First-principles data

When HgTe$_{3}$ (C2, No. 5) is calculated with r²SCAN+rVV10, the crystallographic density D$_{x}$ is 7.49 g/cm3, the decomposition energy ΔE$_{d}$ (compound minus competing phases) is 15 meV per atom and the E$_{coh}$ is 2.10 eV/atom.

We ran r²SCAN+rVV10 on AlOF (R3m, No. 160) and found that its computed energy gap is 6.50 eV.

We ran DFT-r2SCAN on CaP2N4 (P21) and found that its computed direct gap E$_{g}$^dir is 4.73 eV.

When La$_{3}$Si$_{6}$N$_{11}$ (P4bm, No. 100) is calculated with DFT-r2SCAN, the rigidity modulus is 104 GPa and the Young's modulus E is 258 GPa.

We ran AMSET (on r²SCAN's bands) on NaSbTeO$_{6}$ (P321, No. 150) (wavelength: 248, thickness: 2000, diameter: 80, bias: 5, gap: HSE06, bands: semilocal, shift: 0.97) (remark: with an input set by hand) and found that its electron mobility (μ$_{e}$) in the PD is 99.2 cm2/V·s and its μ$_{h}$ (photodiode) is 1.7 cm2/V·s.

We ran DFT-r2SCAN on Cr$_{7}$KO$_{12}$ (R-3, No. 148) and found that its ΔH$_{f}$ is -2.18 eV/atom.

We ran Meep, on r²SCAN on Os$_{3}$Sc$_{3}$Ge$_{2}$B (P-62m, No. 189) (gap: HSE06, wavelength: 365, period: 100, width: 30, height: 120) and found that its wire-grid polarizer extinction ratio at 365 nm is 38.9 dB and its 365 nm transmittance as a wire-grid polarizer is 67 %.

We ran r²SCAN+rVV10 on alpha-SnPbF$_{4}$ (P4/nmm, No. 129) and found that its bulk modulus K is 38 GPa.

When Nb$_{8}$Ta$_{4}$ZrHf$_{3}$ (Pm-3m, No. 221) is calculated with DFT-PBEsol, the volume per atom is 18.5 Å³/atom.

When Zn$_{3}$CdMg$_{2}$Sr$_{3}$Sb$_{6}$ (Pnma, No. 62) is calculated with DFT-r2SCAN, the net magnetic moment μ is 0.00 Bohr magnetons per atom.

We ran DD-r²SCANH with spin-orbit coupling on RbSnBi (C2221) and found that its difference between the lowest direct and fundamental band gaps (E$_{dir}$ − E$_{g}$) in DD-r2SCANH is 0.06 eV.

We ran DFT-HSE06 on Al$_{2}$ZnGeN$_{4}$ (I-42m, No. 121) and found that its maximum directional lattice thermal conductivity κ$_{lat}$ at room temperature (BTE with HSE06 force constants) is 83.46 W/m·K.